Simulation summary

hybrid DFT (HSE06) predicts that LiAlSiO4·H2O (space group Pna21) has a theoretical direct band gap of 6.76 eV and a theoretical band gap with SOC of 6.69 eV.
r2SCAN+rVV10 gives monoclinic C6H18N2O6S2Zn (space group C2/c) a theoretical direct band gap of 5.19 eV.
DFT (r2SCAN) predicts that trigonal Ba3Cr2H12 (barium chromium hydride) (space group P-3m1) has a theoretical direct band gap of 2.97 eV.
hybrid DFT (HSE06) predicts that trigonal TlScSnF6 (thallium scandium tin fluoride) (space group P3) has a theoretical direct band gap of 5.78 eV, a theoretical band gap with SOC of 5.48 eV and a theoretical E_g^dir (with SOC) of 5.61 eV.
r2SCAN+rVV10 gives Cs3TeO4Cl (space group P-43m) a theoretical direct band gap of 3.70 eV and a theoretical band gap with SOC of 3.69 eV.
hybrid DFT (HSE06) predicts that Na3As-type sodium phosphide has a theoretical direct band gap of 1.10 eV and a theoretical band gap with SOC of 1.09 eV.
r2SCAN+rVV10 gives monoclinic ordered FeTe0.75Se0.25 (space group C2) a theoretical direct band gap of 0.53 eV and a theoretical band gap with SOC of 0.49 eV.
hybrid DFT (HSE06) predicts that orthorhombic AgAsS3 (space group Pnma) has a theoretical direct band gap of 2.11 eV and a theoretical band gap with SOC of 2.06 eV.
hybrid DFT (HSE06) predicts that rhombohedral LiGd2FeO6 (lithium gadolinium iron oxide) (space group R-3) has a theoretical direct band gap of 2.82 eV.
hybrid DFT (HSE06) predicts that monoclinic C2HCl5 (space group P21/c) has a theoretical direct band gap of 6.18 eV and a theoretical band gap with SOC of 6.17 eV.
DFT (r2SCAN) gives Rb2KNpO5 (space group Immm) a theoretical direct band gap of 1.34 eV and a theoretical band gap with SOC of 0.93 eV.
r2SCAN+U gives Mn2O3 (space group Pbca) a theoretical direct band gap of 0.11 eV. In the lab, Mn2O3 (ζ, perovskite, P-1) shows a band gap of 0.45 eV (direct).
hybrid DFT (HSE06) predicts that Cs2PbAs2S6 (space group P-3m1) has a theoretical direct band gap of 0.41 eV, a theoretical band gap with SOC of 0.43 eV and a theoretical E_g^dir (with SOC) of 0.43 eV.
hybrid DFT (HSE06) predicts that monoclinic Mg3SnTe4 (magnesium tin telluride) (space group P2/c) has a theoretical direct band gap of 1.51 eV, a theoretical band gap with SOC of 0.75 eV and a theoretical E_g^dir (with SOC) of 1.45 eV.
hybrid DFT (HSE06) gives monoclinic C16H12N4O4Zn (space group C2/c) a theoretical direct band gap of 4.09 eV and a theoretical band gap with SOC of 4.04 eV.
hybrid DFT (HSE06) predicts that hexagonal AmReH9 (americium rhenium hydride) (space group P63/mmc) has a theoretical direct band gap of 1.32 eV.
hybrid DFT (HSE06) gives monoclinic K3Ca2USe6 (potassium calcium uranium selenide) (space group C2/m) a theoretical direct band gap of 2.48 eV.
r2SCAN+rVV10 predicts that cubic Cs2KAmCl6 (cesium potassium americium chloride) (space group Fm-3m) has a theoretical direct band gap of 0.73 eV and a theoretical band gap with SOC of 0.48 eV.
r2SCAN+rVV10 gives C14H18ClN3O4 (space group P-1) a theoretical direct band gap of 2.38 eV.
hybrid DFT (HSE06) predicts that monoclinic C14H14Cu2I2N4 (space group C2/c) has a theoretical direct band gap of 2.11 eV, a theoretical band gap with SOC of 2.03 eV and a theoretical E_g^dir (with SOC) of 2.05 eV.
r2SCAN+rVV10 predicts that RbLa2AgTe4 (space group Cmcm) has a theoretical direct band gap of 1.42 eV and a theoretical band gap with SOC of 1.07 eV.
r2SCAN+rVV10 predicts that trigonal RbCdRhCl6 (rubidium cadmium rhodium chloride) (space group P312) has a theoretical direct band gap of 2.32 eV.
hybrid DFT (HSE06) predicts that hexagonal Sc2O2Te (space group P63/mmc) has a theoretical direct band gap of 1.04 eV, a theoretical band gap with SOC of 0.25 eV and a theoretical E_g^dir (with SOC) of 0.74 eV.
hybrid DFT (HSE06) predicts that monoclinic RbCsGeSe2S (space group C2/m) has a theoretical direct band gap of 2.71 eV and a theoretical band gap with SOC of 2.60 eV.
hybrid DFT (HSE06) gives monoclinic C12H16N2O4Se (space group C2) a theoretical direct band gap of 5.16 eV and a theoretical band gap with SOC of 5.16 eV.
r2SCAN+rVV10 gives Sb3AsS6 (space group Cmc21) a theoretical direct band gap of 1.65 eV and a theoretical band gap with SOC of 1.61 eV.
hybrid DFT (HSE06) predicts that triclinic C14H28Co3N6O20P4 (space group P-1) has a theoretical direct band gap of 4.41 eV.
hybrid DFT (HSE06) gives AgNiRhF6 (space group P42nm) a theoretical direct band gap of 2.94 eV.
GW (G₀W₀@r2SCAN) predicts that MgCl2·H2O (space group Pnma) has a theoretical direct band gap of 9.03 eV, a quasiparticle weight at the valence band maximum of 0.82 and a quasiparticle weight at the conduction band minimum of 0.87.
hybrid DFT (HSE06) predicts that FrYbCoSe3 (space group Cmcm) has a theoretical direct band gap of 1.57 eV.
hybrid DFT (HSE06) gives RbCmS2 (space group P63/mmc) a theoretical direct band gap of 3.12 eV and a theoretical band gap with SOC of 2.97 eV.
r2SCAN+U gives triclinic U2Np3O10 (uranium neptunium oxide) (space group P-1) a theoretical direct band gap of 0.63 eV and a theoretical band gap with SOC of 0.54 eV.